trigonal InGeS3 [P-31m, trigonal]
functional: AFQMC on cohesion (against r²SCAN)
correction by AFQMC to the cohesive energy: 0.10 eV per atom

alpha-Zr2N2S
functional: AFQMC on cohesion (against r²SCAN)
correction by AFQMC to the cohesive energy: 0.23 eV per atom

tetragonal BeCu2GeSe4 [I-4, tetragonal]
functional: AFQMC on cohesion (against r²SCAN)
correction by AFQMC to the cohesive energy: 0.00 eV per atom

tetragonal NbBO4 [I41/amd, tetragonal]
functional: AFQMC on cohesion (against r²SCAN+rVV10)
correction by AFQMC to the cohesive energy: -0.12 eV per atom

orthorhombic Mg4Te3S [Pmm2, orthorhombic]
functional: AFQMC on cohesion (against r²SCAN)
correction by AFQMC to the cohesive energy: 0.02 eV per atom

ilmenite-type LiAsO3 [R-3]
functional: AFQMC on cohesion (against r²SCAN)
correction by AFQMC to the cohesive energy: 0.06 eV per atom

marshite (copper(I) iodide)
functional: AFQMC on cohesion (against r²SCAN)
correction by AFQMC to the cohesive energy: 0.10 eV per atom

tetragonal GaMg2CuS4 [I-4, tetragonal]
functional: AFQMC on cohesion (against r²SCAN)
correction by AFQMC to the cohesive energy: 0.02 eV per atom

tetragonal InMg2AgTe4 [I-42m, tetragonal]
functional: AFQMC on cohesion (against r²SCAN+rVV10)
correction by AFQMC to the cohesive energy: -0.13 eV per atom

rhombohedral ZnLi4N2 [R-3m, rhombohedral]
functional: AFQMC on cohesion (against r²SCAN)
correction by AFQMC to the cohesive energy: 0.03 eV per atom

cubic TlLiRb2F6 [Fm-3m, cubic]
functional: AFQMC on cohesion (against r²SCAN)
correction by AFQMC to the cohesive energy: 0.01 eV per atom

geikielite (magnesium titanate) [R-3, rhombohedral]
functional: AFQMC on cohesion (against r²SCAN)
correction by AFQMC to the cohesive energy: -0.12 eV per atom

Ca2ZnN2 [I4/mmm]
functional: AFQMC on cohesion (against r²SCAN)
correction by AFQMC to the cohesive energy: -0.19 eV per atom

Janus SnSeS
functional: AFQMC on cohesion (against r²SCAN+rVV10)
correction by AFQMC to the cohesive energy: -0.08 eV per atom

cadmium metagermanate ilmenite
functional: AFQMC on cohesion (against r²SCAN)
correction by AFQMC to the cohesive energy: 0.02 eV per atom

monoclinic AlIn2AsS3 [Cm, monoclinic]
functional: AFQMC on cohesion (against r²SCAN+rVV10)
correction by AFQMC to the cohesive energy: -0.06 eV per atom

o-phosphorus pentoxide
functional: AFQMC on cohesion (against r²SCAN)
correction by AFQMC to the cohesive energy: -0.04 eV per atom

AlGeS [R-3m]
functional: AFQMC on cohesion (against r²SCAN)
correction by AFQMC to the cohesive energy: 0.10 eV per atom

monoclinic MgTeO4 [P21/c, monoclinic]
functional: AFQMC on cohesion (against r²SCAN)
correction by AFQMC to the cohesive energy: -0.06 eV per atom

trigonal Mg2SrN2 [P-3m1, trigonal]
functional: AFQMC on cohesion (against r²SCAN)
correction by AFQMC to the cohesive energy: -0.06 eV per atom

CsLiCl2 [P4/nmm]
functional: AFQMC on cohesion (against r²SCAN+rVV10)
correction by AFQMC to the cohesive energy: -0.02 eV per atom

rhombohedral Ba3(PO4)2 (barium phosphate) [R-3m, rhombohedral]
functional: AFQMC on cohesion (against r²SCAN)
correction by AFQMC to the cohesive energy: -0.04 eV per atom

trigonal CaAs2O6 [P-31m, trigonal]
functional: AFQMC on cohesion (against r²SCAN)
correction by AFQMC to the cohesive energy: 0.02 eV per atom

ZnGeAsP [I212121]
functional: AFQMC on cohesion (against r²SCAN)
correction by AFQMC to the cohesive energy: 0.04 eV per atom

Ruddlesden-Popper ZrSr2O4 [I4/mmm, tetragonal]
functional: AFQMC on cohesion (against r²SCAN+rVV10)
correction by AFQMC to the cohesive energy: -0.18 eV per atom

half-Heusler lithium zinc arsenide [F-43m, cubic]
functional: AFQMC on cohesion (against r²SCAN)
correction by AFQMC to the cohesive energy: -0.01 eV per atom

rhombohedral ZrCaN2 [R-3m, rhombohedral]
functional: AFQMC on cohesion (against r²SCAN)
correction by AFQMC to the cohesive energy: 0.08 eV per atom

orthorhombic CdSr3S4 [Pmmm, orthorhombic]
functional: AFQMC on cohesion (against r²SCAN)
correction by AFQMC to the cohesive energy: -0.01 eV per atom

tetragonal CuSrSeF [P4/nmm, tetragonal]
functional: AFQMC on cohesion (against r²SCAN)
correction by AFQMC to the cohesive energy: -0.11 eV per atom

hexagonal LiBC (lithium borocarbide) [P63/mmc, hexagonal]
functional: AFQMC on cohesion (against r²SCAN)
correction by AFQMC to the cohesive energy: -0.09 eV per atom

chalcopyrite magnesium germanium arsenide
functional: AFQMC on cohesion (against r²SCAN+rVV10)
correction by AFQMC to the cohesive energy: -0.13 eV per atom

gamma-copper(I) chloride
functional: AFQMC on cohesion (against r²SCAN)
correction by AFQMC to the cohesive energy: 0.01 eV per atom